Computed values

According to optB86b-vdW, HfTiVSi2Ge (space group Pmmn) has an electronic DOS in a window of about ±0.4 eV centered on the Fermi energy of 0.694 states/eV per atom.

At the PBEsol+DMFT level, vanadium substituting for Sn in CdI2-type tin diselenide (dopant: V, 25%) shows a largest long-lived d-shell local moment in the paramagnetic state of 2.806 Bohr magnetons and a largest instantaneous d-shell magnetic moment of 3.111 Bohr magnetons.

At the PBEsol+DMFT level, infinite-layer CaCuO2 shows a largest long-lived d-shell local moment in the paramagnetic state of 0.221 Bohr magnetons and a largest instantaneous d-shell magnetic moment of 0.788 Bohr magnetons.

According to LDA, a (100)-oriented surface of ordered AlP0.2Sb0.8 (space group I-4) (film thickness 14.2 Å) (remark: doubtful: it includes the strain energy of another functional's geometry) has a surface energy γ of 1.07 J/m^2.